Calculated properties

| formula | space group | case | theory | remark | work function [eV] |
|---|---|---|---|---|---|
| (11-20) PtPd surface | P-6m2 | 12.2-Å-thick slab | DFT (PBEsol) | - | 5.19 |
| (100) Y2Ni2Ga surface | Immm | 8.3-Å-thick slab | HSE12s | - | 3.51 |
| SrSiAs2O8 | - | (100)-oriented film, roughly 12 angstroms thick, using the ordered phase's crystallographic axes, outermost oxygen atoms replaced by sulfur | DFT (r2SCAN) | - | 6.97 |
| pilsenite (Bi4Te3) | R-3m | (11-20) facet, 4.5-Å-thick slab | DFT (LDA) | - | 4.23 |
| HfTiN2 | P63/mmc | (11-20) surface, 7.7 Å film | DFT (r2SCAN) | - | 3.48 |
| (110) MgIr4 surface | I4/m | 12.9-Å-thick slab | hybrid DFT (HSE06) | - | 5.13 |
| BaSr2In3 | - | (101)-oriented film, around 8 Å thick, {310} surface in the parent cubic setting, substitutional Tl on the outermost In sites | DFT (r2SCAN) | doubtful | 2.91 |
| Pt6Cu5Sb | - | (001)-oriented film, roughly 12 angstroms thick, using the ordered phase's crystallographic axes, outermost copper atoms replaced by silver | SOGGA | - | 4.96 |
| PtCu2 | - | (001)-oriented film, ~11 Å thick | vdW-DF-cx | - | 5.45 |
| (100) TiPd7 surface | I4/mmm | 3.9-Å-thick slab | hybrid DFT (HSE06) | - | 4.63 |
| (110) YbPb surface | P4/mmm | 10.0-Å-thick slab | DFT (r2SCAN) | - | 3.18 |
| (110) BaY4In5 surface | P4/mmm | 8.0-Å-thick slab | DFT (r2SCAN) | - | 3.54 |